(100) silicon with a 2×1 dimer reconstruction and every dimer atom singly H-terminated, etch step (*O)(*Si)(*SiH)SiH + HCl(g) → (*Si)(*SiH)SiHCl + *OH (HCl breaking the Si-O back bond; O inserted in one of its back bonds), 1.18 nm² cell / r²SCAN+rVV10 / r(Si–Cl) (newly formed bond, product): 2.11 Å / r(O–H) (newly formed bond, product): 0.97 Å